Simulation summary

According to SevenNet-l3i5 (machine-learned potential), a neutral hydrogen interstitial in ZnGa5O8 (I-4m2) (28 atoms per supercell, pure elements as reference) has a formation energy of 0.9 eV.
At the DFT-PBEsol level, sulfur at the oxygen position (4-fold site) in NaBiZr2O6 (R3) (site fraction 1/18) shows a substitution energy of 2.8 eV.
At the DFT-PBEsol level, tellurium at the selenium position (8-fold site) in CmSe2 (P4/nmm) (site fraction 1/16) shows a net spin moment of the cell of 54.99 μB and a largest spin moment on one atom of 6.657 μB.
According to DFT-r2SCAN, Ce2Pt5RhB2 (I4/mmm) has a largest spin moment on one atom of 0.571 μB.
At the r²SCAN+SOC level, Ti4InSiC2 (P-6m2) (remark: doubtful: it includes the strain energy of another functional's geometry) shows a formation energy of -0.9 eV/atom.
At the HSEsol level, the (110) surface of TiNb4Mo5 (P4/mmm) (9.0 Å thin film) shows a work function of 4.7 eV.
According to DFT (LDA), the (101) surface of CoPt (I4_1/amd) (10.0 Å thin film) (remark: doubtful: it includes the strain energy of another functional's geometry) has a surface energy of 3.2 J/m2.
According to DFT-r2SCAN, silicon at the boron position in LiBC4N4 (P-43m) (site fraction 1/4) has a net spin moment of the cell of 1 μB and a largest spin moment on one atom of 0.052 μB.
According to optB88-vdW, the (100) surface of LaPtPdAl2 (P4/nmm) (6.5 Å thin film) has a work function of 3.9 eV.
At the TM level, the (010) surface of ZrMoGe (Pnma) (3.5 Å thin film) (remark: doubtful: it includes the strain energy of another functional's geometry) shows a surface energy of 2.5 J/m2.
According to DFT-r2SCAN, Pd5Cd (C2/m) has a bulk modulus of 164 GPa.
At the DFT-r2SCAN level, the (001) surface of ZrIn2 (I41/amd) (6.8 Å film) (remark: doubtful) shows a density of states within about 0.2 eV of the Fermi level of 0.472 states/eV per atom.
According to PET-OMat-S (machine-learned potential), Ag2Cu7 (R-3) has a lowest optical phonon at the zone centre (negative if imaginary) of 74.52 cm⁻¹.
According to r²SCAN+D4, a neutral vacant cadmium site (site 2 of 4) in Cd7ZnS8 (Imm2) (32 atoms per supercell, pure elements as reference) (remark: doubtful: it includes the strain energy of another functional's geometry) has a formation energy of 3.1 eV.
According to HSEsol, the (001) surface of Cu2RhSe4 (P2/m) (17.1 Å thin film) has a work function of 5.5 eV.
According to DFT-r2SCAN, cadmium at the indium position in AuAg2In (I-4m2) (site fraction 1/8) has a mean distance from the doped site to its 12 nearest neighbours of 2.951 Å and a change in volume per atom of -0.266 %.